We ran LAK on r2SCAN geometries on an O atom (bonded to 1 In and 2 Ga; 2.75 Å from the defect) at interstitial H (charge +1; as a hydroxyl; nearest metals Ga at 2.2 Å, Ga at 2.5 Å, In at 2.6 Å, Ga at 2.8 Å and Ga at 3.0 Å) in amorphous In-Ga oxide (In:Ga = 1:5) (remark: such values missed their lab check; a learned potential made the glass) and found that its ¹⁷O NMR quadrupolar coupling parameter C_Q is -1.51 MHz.
When an O atom (bonded to 2 In and 2 Zn; 2.68 Å from the defect) at interstitial H (charge +1; as a hydroxyl; nearest metals Zn at 2.2 Å, Zn at 2.3 Å, Zn at 2.4 Å, Zn at 2.5 Å and Zn at 2.6 Å) in amorphous indium-zinc oxide (1:5 In:Zn) is calculated with HSE06 on r2SCAN geometries (remark: such values missed their lab check; a learned potential made the glass), the ¹⁷O NMR quadrupolar coupling parameter C_Q is -3.04 MHz.